Computed values

compound, space group, system, method, remark, result
In2Ga2SSe3, P1, -, LDA, -, theoretical largest spacing between adjacent energy levels near the Fermi level 0.457 eV; theoretical energy gap between occupied and unoccupied states 0.457 eV
Ge3Si, Pmma, -, r²SCAN+SOC, -, theoretical largest spacing between adjacent energy levels near the Fermi level 0.489 eV; theoretical energy gap between occupied and unoccupied states 0.489 eV
CrF5, C2/c, "neutral F vacancy (site 3 of 3), 36-atom cell", HSE03, doubtful, theoretical largest spacing between adjacent energy levels near the Fermi level 1.527 eV
InGaAl4Sb6, Pm, "neutral gallium-on-antimony antisite defect (site 4 of 6), 48 atoms per supercell", LDA, -, theoretical largest spacing between adjacent energy levels near the Fermi level 0.356 eV; theoretical energy gap between occupied and unoccupied states 0.000 eV